At the PBEsol level, trigonal TiSiC$_{2}$ (P3m1, No. 156) (-2.4% uniaxial strain along [11-20]) shows an E(ε) − E(0) of 6.550 meV/atom and a σ (uniaxial, tension positive) of -7.289 GPa.

According to PET-MAD-S 1.6+D3(BJ) (machine-learned potential), MgBrI (P3m1) (+1.6% uniaxial strain along [11-20]) has an E(ε) − E(0) of 1.096 meV/atom and a σ (uniaxial, tension positive) of 0.752 GPa.

According to PBE, orthorhombic ordered Sn$_{0.5}$Si$_{0.5}$O$_{2}$ (F222, No. 22) (-1% biaxial strain in the (001) plane) has an E(ε) − E(0) of 0.835 meV/atom and a mean in-plane stress σ$_{∥}$ (positive = tensile) of -0.646 GPa.

At the CHGNet 0.3.0 (machine-learned potential) level, monoclinic Si$_{2}$CGe (Cm, No. 8) (-1% biaxial strain in the (010) plane) (remark: doubtful: it relaxed to a cell whose proportions differ from the given one's by over 8%) shows an E(ε) − E(0) of 2.228 meV/atom and a mean in-plane stress σ$_{∥}$ (positive = tensile) of -2.276 GPa.